DFT results

amorphous indium zinc oxide with an atomic In:Zn ratio of 1:3, Zn atom (bonded to 4 O; 3.56 Å from the defect) at an O vacancy holding two H (charge +2; as one H on metal and a hydroxyl; the missing O was bonded to 1 In and 3 Zn; nearest metals In at 1.9 Å, Zn at 2.2 Å, Zn at 2.2 Å, Zn at 2.3 Å and In at 3.3 Å)
functional: r²SCAN
remark: not checked against measurements; a learned potential made the glass; without the cell's charged background, about 0.2 eV higher per unit of positive charge; with the core hole its sign may differ
initial-state zinc 1s core-electron binding energy minus its mean value in the film without defects: 0.23 eV
Zn 1s BE shift (initial state only, same atom, defective minus pristine): 0.09 eV

amorphous gallium zinc oxide with an atomic Ga:Zn ratio of 1:5, Zn atom (bonded to 3 O and 1 H; to 4 O without the defect; 1.90 Å from the defect) at an O vacancy holding two H (charge +2; as one H on metal and a hydroxyl; the missing O was bonded to 2 Ga and 1 Zn; nearest metals Ga at 1.7 Å, Zn at 2.0 Å, Ga at 2.9 Å, Zn at 3.0 Å and Ga at 3.3 Å)
functional: r²SCAN
remark: not checked against measurements; a learned potential made the glass; without the cell's charged background, about 0.2 eV higher per unit of positive charge; with the core hole its sign may differ
initial-state zinc 1s core-electron binding energy minus its mean value in the film without defects: 0.92 eV
Zn 1s BE shift (initial state only, same atom, defective minus pristine): 0.72 eV